Calculated properties

## K1 N3 in P3_121, No. 152
HSE06 results
computed smallest valence-to-conduction band separation at the same k-point: 6.11 eV
ρ_calc: 1.91 g/cc
energy relative to competing phases: 21 meV per atom
measured: K1 N3 (body-centred tetragonal, I4/mcm): density 2.04 g/cm³

## Cl3 Nb1 S1 in C2/c, No. 15
PBE+D3 results
computed smallest valence-to-conduction band separation at the same k-point: 0.90 eV

## ordered AgTe0.5S1.5 in Cc, No. 9
HSEsol results
computed smallest valence-to-conduction band separation at the same k-point: 2.21 eV
computed SOC-corrected band gap: 2.09 eV
ρ_calc: 5.35 g/cc
energy relative to competing phases: -24 meV per atom

## CsRbKP in P63mc
r2SCAN results
computed smallest valence-to-conduction band separation at the same k-point: 0.60 eV

## Mn2SeS in P-6m2
HSE06 results
computed smallest valence-to-conduction band separation at the same k-point: 2.74 eV

## B1 Be1 Li1 O3 in P2_1, No. 4
HSE06 results
computed smallest valence-to-conduction band separation at the same k-point: 9.98 eV

## F1 H1 in Cmc2_1, No. 36
r2SCAN results
computed smallest valence-to-conduction band separation at the same k-point: 9.00 eV

## LiSr2Nb3O10 in I-4m2
HSE06 results
computed smallest valence-to-conduction band separation at the same k-point: 3.35 eV

## As1 F6 K1 in P-31c, No. 163
HSE06 results
computed smallest valence-to-conduction band separation at the same k-point: 8.49 eV
ρ_calc: 2.57 g/cc
energy relative to competing phases: -232 meV per atom

## Cs2 K1 S4 Ta1 in P2_13, No. 198
HSE06 results
computed smallest valence-to-conduction band separation at the same k-point: 4.01 eV
ρ_calc: 3.57 g/cc
energy relative to competing phases: 34 meV per atom

## Au1 Cs5 Sn4 in P2_1, No. 4
HSE06 results
computed smallest valence-to-conduction band separation at the same k-point: 1.18 eV

## Ag1 Ba2 O6 Ta1 in Fm-3m, No. 225
HSE06 results
computed smallest valence-to-conduction band separation at the same k-point: 1.77 eV

## Ga1 I7 Te1 in Cm, No. 8
HSE06 results
computed smallest valence-to-conduction band separation at the same k-point: 1.71 eV

## Na6NiCl8 in Fm-3m
r²SCAN+U results
computed smallest valence-to-conduction band separation at the same k-point: 3.64 eV

## As2 Cs2 Pt1 in Cmcm, No. 63
HSE06 results
computed smallest valence-to-conduction band separation at the same k-point: 1.79 eV

## TlCo2ScSe4 in P-3m1
r2SCAN results
computed smallest valence-to-conduction band separation at the same k-point: 0.95 eV